smithsonite (ZnCO3) (R-3c)
functional: r2SCAN, Reuss's bound, as under hydrostatic pressure
bulk modulus B: 130 GPa
experiment: bulk modulus 124 GPa